Simulation summary

formula & symmetry & functional & conduction-band effective mass [m0] \\
\hline
SrCuSF & P4/nmm & r²SCAN & 0.35 \\